Computed values

GGA-PBEsol run on L12 MnPt3 (Pm-3m), spins alternating (001) planes finished: total magnetic moment per atom = 0.00 Bohr magnetons per atom [lab value: MnPt3 (Cu3Au type, Pm-3m): saturation moment per atom = 1.03 μB (77 K)]
DFT-LDA run on monoclinic As1 Fe1 Ga1 Mn1 (P2_1) finished: total magnetic moment per atom = 0.77 Bohr magnetons per atom
GGA-PBE run on rhombohedral Eu1 S1 Se1 Tl1 (R3m), on the lattice of YbTlSSe finished: total magnetic moment per atom = 1.56 Bohr magnetons per atom
GGA-PBE run on hexagonal Fe3 Te3 Tl1 (P6_3/m), +0.8% uniaxial strain along [0001] finished: total magnetic moment per atom = 0.89 Bohr magnetons per atom
GGA-PBEsol run on hexagonal Ge1 Hf1 Mn1 (P-62m) finished: total magnetic moment per atom = 0.69 Bohr magnetons per atom
r²SCAN run on Y2VAs2O2 (P-6m2), at 2.5 GPa finished: total magnetic moment per atom = 0.43 Bohr magnetons per atom
DFT-LDA run on orthorhombic Ni3 Pd2 (Immm), spins ferromagnetic finished: total magnetic moment per atom = 0.53 Bohr magnetons per atom
GGA-PBE run on hexagonal C8 Fe6 Nb1 V6 (P6/m) finished: total magnetic moment per atom = 0.04 Bohr magnetons per atom
GGA-PBEsol run on Mn1 P1 S3, sheet (remark: not the ground state) finished: total magnetic moment per atom = 0.95 Bohr magnetons per atom
GGA-PBEsol run on CdCl2-type NiCl2, at 3 GPa finished: total magnetic moment per atom = 0.67 Bohr magnetons per atom
GGA-PBEsol run on tetragonal Cu1 Fe1 Mg14 O16 (P4/mmm) finished: total magnetic moment per atom = 0.14 Bohr magnetons per atom
GGA-PBEsol run on hexagonal Br3 Cs1 V1 (P6_3/mmc), +4.5% biaxial strain in the (10-10) plane, other dimensions held (remark: not the ground state) finished: total magnetic moment per atom = 0.60 Bohr magnetons per atom
AM05 run on tetragonal Al1 Cu3 Fe1 Pd3 (P-4m2) finished: total magnetic moment per atom = 0.46 Bohr magnetons per atom
r²SCAN run on tetragonal N2 Ru1 Zr1 (P4/mmm), on the lattice of ZrCrN2 finished: total magnetic moment per atom = 0.11 Bohr magnetons per atom
PBE+U run on orthorhombic B3 Ca1 Mn1 O7 (Cmme) finished: total magnetic moment per atom = 0.33 Bohr magnetons per atom
r²SCAN run on trigonal Ba2 In1 O6 V1 (P-3m1) finished: total magnetic moment per atom = 0.00 Bohr magnetons per atom
PBE+U run on Gd3MoC7 (Cmcm) finished: total magnetic moment per atom = 2.00 Bohr magnetons per atom
GGA-PBE run on monoclinic Co2 Fe6 Ni3 Pt1 (Pm), -1.2% biaxial strain in the (001) plane finished: total magnetic moment per atom = 1.77 Bohr magnetons per atom
GGA-PBEsol run on TbCo2Ni3 (Cmmm), -2% biaxial strain in the (100) plane finished: total magnetic moment per atom = 1.59 Bohr magnetons per atom
GGA-PBEsol run on Sr2FeCuO6 (Fm-3m), -1.2% uniaxial strain along [111] finished: total magnetic moment per atom = 0.35 Bohr magnetons per atom
r²SCAN run on cubic Ag2 Co1 Ru1 (Fm-3m) finished: total magnetic moment per atom = 0.96 Bohr magnetons per atom
MS2 run on orthorhombic Fe1 Ni1 Pd1 Rh1 (Pmmm) finished: total magnetic moment per atom = 1.28 Bohr magnetons per atom
DFT-LDA run on tetragonal ordered MnSe0.25Te0.75 (P4mm), +1% biaxial strain in the (001) plane, other dimensions held finished: total magnetic moment per atom = 0.00 Bohr magnetons per atom
PBE+U run on α-MnS (Fm-3m) (remark: not the ground state) finished: total magnetic moment per atom = 2.50 Bohr magnetons per atom